DFT results

optB88-vdW on rev-vdW-DF2 geometries run on clean AlN(10-10) surface, ordered monolayer of the phosphonic acid C4H11O3P (R-PO(OH)2 → RPO3H* + H*, R = butyl, H* on a surface anion), coverage 3.24 molecules nm⁻², 1 per surface cell (remark: this kind of calculation missed its lab check; such changes were mostly too negative; protons moved, so the layer isn't quite the equation's product) finished: change in work function after coating, taken as the vacuum-level step with band bending neglected = 0.71 eV
r2SCAN+rVV10 on rev-vdW-DF2 geometries run on bare W(110), ordered monolayer of the carboxylic acid C13H23F3O2 (R-COOH → RCOO* + ½ H2, R = 12,12,12-trifluorododecyl), 3.54 molecules per nm², 1 per cell (remark: this kind of calculation missed its lab check; such changes were mostly too negative; a carboxylate has bent over, and binds through its carbon too) finished: ΔΦ = -0.34 eV
optB88-vdW on rev-vdW-DF2 geometries run on bare Pd(111), ordered monolayer of the amine C6H7N (R-NH2 → RNH2*, R = phenyl), 5.09 molecules per nm², 2 per cell (remark: this kind of calculation missed its lab check; r2SCAN+rVV10's magnetism here may be an artefact; such changes were mostly too negative; noisy by about 0.05 eV; not every molecule is bonded to the surface; without spin, though the layer may be magnetic) finished: ΔΦ = -1.79 eV
rev-vdW-DF2 run on clean NiAl(110) surface, ordered monolayer of the thiol C12H10S (R-SH → RS* + ½ H2, R = biphenyl-4-yl), coverage 4.33 molecules nm⁻², 2 per surface cell (remark: this kind of calculation missed its lab check; such changes were mostly too negative) finished: ΔΦ = -1.43 eV